DFT results

Compound; Symmetry; Theory; Magnetic moment [Bohr magnetons per atom]
AgF6KPd; P312, #149; r2SCAN+rVV10; 0.00